[PBEsol] tetragonal CrIr5 in P4/mmm, no. 123: density of states within about 0.4 eV of the Fermi energy = 0.922 states/eV per atom
[rev-vdW-DF2] monoclinic ordered Zr0.5Ti0.5NbI6 in C2/m, no. 12: density of states within about 0.4 eV of the Fermi energy = 0.872 states/eV per atom, spin polarisation of the electronic states near the Fermi level = 6.05 %, largest single-site spin moment (m_max) = 0.157 μ_B
[r2SCAN] monoclinic La2YSc in Cm, no. 8, neutral V_La center (site 2 of 2), periodic cell with 36 atoms: density of states within about 0.4 eV of the Fermi energy = 1.349 states/eV per atom
[r²SCAN+rVV10] trigonal Ca2Pd in P31m, no. 157, Ag_Pd center (site 2 of 2), 1 of 9 replaced: density of states within about 0.4 eV of the Fermi energy = 0.482 states/eV per atom
[BEEF-vdW] V4PdS8 in I-4m2, neutral S vacancy (3-fold site), 26-atom cell (remark: doubtful: the cell, or its vacuum, may be too small for this result): density of states within about 0.4 eV of the Fermi energy = 0.772 states/eV per atom
[HSE03] orthorhombic Sc5Pd4Si6 in Immm, no. 71, Ag_Pd center, 8.33% Ag substitution: density of states within about 0.4 eV of the Fermi energy = 0.242 states/eV per atom
[PBEsol] Ti6Co5Ni3Zn2 in Pm: density of states within about 0.4 eV of the Fermi energy = 0.940 states/eV per atom, spin polarisation of the electronic states near the Fermi level = 2.16 %, largest single-site spin moment (m_max) = 0.329 μ_B, ΔE_mix vs. R-3m Ti3Co4Zn and R-3m Ti3Ni4Zn = 10.01 meV per atom
[AM05] La2Ir5Ni5 in Pmmm: density of states within about 0.4 eV of the Fermi energy = 0.959 states/eV per atom
[HSE06] BaPtAl6 in P4/mmm, neutral Pt vacancy, 32-atom cell: density of states within about 0.4 eV of the Fermi energy = 0.246 states/eV per atom
[HSE06] Au2Al in Pnma: density of states within about 0.4 eV of the Fermi energy = 0.192 states/eV per atom
[r2SCAN] cubic NiSb2 (nickel diantimonide) in Pa-3, no. 205, neutral B_i center, periodic cell with 24 atoms: density of states within about 0.4 eV of the Fermi energy = 0.353 states/eV per atom
[vdW-DF2] hexagonal Ti4AuSbN2 in P-6m2, no. 187: density of states within about 0.4 eV of the Fermi energy = 0.758 states/eV per atom
[HSE06] La2Pt4InSi3 in C222: density of states within about 0.4 eV of the Fermi energy = 0.407 states/eV per atom
[PBEsol] tetragonal ZrGaAl2 in P4/mmm, no. 123, Hf_Zr center, 1 of 8 replaced: density of states within about 0.4 eV of the Fermi energy = 0.438 states/eV per atom
[optB86b-vdW] tetragonal Sr2Cu in I4/mcm, no. 140, Ni_Cu center, 1 of 8 replaced: density of states within about 0.4 eV of the Fermi energy = 0.812 states/eV per atom
[r2SCAN] triclinic In4Ga2N5As in P1, no. 1, neutral Ga_i center, periodic cell with 24 atoms (remark: doubtful: a label or description may not fit the structure that was computed): density of states within about 0.4 eV of the Fermi energy = 0.145 states/eV per atom
[HSE06] hexagonal Ca5Pb3 in P63/mcm, no. 193: density of states within about 0.4 eV of the Fermi energy = 0.503 states/eV per atom
[LAK] Ga4AlAsSb4 in R3m, Ge substituting for Ga (site 4 of 4), 25% Ge: density of states within about 0.4 eV of the Fermi energy = 0.200 states/eV per atom
[PBEsol] Cr3Si-type Mo3Al: density of states within about 0.4 eV of the Fermi energy = 0.442 states/eV per atom
[HSE06] ScRhCu2 in P4/mmm, neutral Sc vacancy, 32-atom cell: density of states within about 0.4 eV of the Fermi energy = 0.182 states/eV per atom
[HSE06] rhombohedral LaB2C in R-3m, no. 166, Sc_La center (3-fold site), 1 of 6 replaced: density of states within about 0.4 eV of the Fermi energy = 0.210 states/eV per atom
[HSE06] cubic Laves phase YbNi2: density of states within about 0.4 eV of the Fermi energy = 0.471 states/eV per atom
[HISS] Nb3V4Sn2 in P-3m1, neutral Sn-on-Nb antisite (next to 6 Sn and 8 V), 36-atom cell (remark: doubtful: a missing or small moment may come from starting with too little spin, or none): density of states within about 0.4 eV of the Fermi energy = 0.586 states/eV per atom
[r2SCAN] rhombohedral CeLaO2 in R-3m, no. 166, Y_La center, 1 of 7 replaced: density of states within about 0.4 eV of the Fermi energy = 1.083 states/eV per atom
[BEEF-vdW] Ca2Pd6Ge3 in P31m, neutral Ge-on-Pd antisite (10-fold site), 33-atom cell: density of states within about 0.4 eV of the Fermi energy = 0.487 states/eV per atom
[HSE06] Sn3Si4 in C2/m, neutral Si vacancy (site 2 of 4), 42-atom cell: density of states within about 0.4 eV of the Fermi energy = 0.107 states/eV per atom
[r²SCAN+SOC] trigonal TaW3S7Te in P3m1, no. 156, neutral V_S center (site 7 of 7), periodic cell with 36 atoms: density of states within about 0.4 eV of the Fermi energy = 0.138 states/eV per atom
[PBEsol] AuAg4Ga in Amm2, Al substituting for Ga, 1 in 6: density of states within about 0.4 eV of the Fermi energy = 0.263 states/eV per atom
[rVV10] monoclinic ordered ZrSe0.5Te1.5 in Pm, no. 6: density of states within about 0.4 eV of the Fermi energy = 0.289 states/eV per atom, Voigt–Reuss–Hill shear modulus = 18.70 GPa, isotropic Young's modulus in the Voigt–Reuss–Hill (VRH) scheme = 46.19 GPa, ν (Hill average) = 0.235
[PBEsol] Ba3Hg10In in C2/m, Au substituting for Hg (10-fold site), 1 in 20: density of states within about 0.4 eV of the Fermi energy = 0.500 states/eV per atom
[HISS] tetragonal Ca4In2O in I41/amd, no. 141: density of states within about 0.4 eV of the Fermi energy = 0.241 states/eV per atom
[HSE06] cubic Nb6RhAu in Pm-3, no. 200, vanadium dopant on a niobium site, 1 of 24 replaced: density of states within about 0.4 eV of the Fermi energy = 0.750 states/eV per atom